Compound, Space group, Theory, E_f [eV/atom], experiment
CsNO3, P31, rVV10, -1.11, formation enthalpy = -506 kJ/mol (298 K)